Formula & Symmetry & Theory & Remark & E$_{mix}$ (ref. SnBi$_2$Se$_3$ and SnBi$_2$S$_3$, both Immm) [meV/atom] \\
\hline
Bi$_2$SnSe$_2$S & No. 44 & SCAN & doubtful: it includes the strain energy of another functional's geometry & 8.525 \\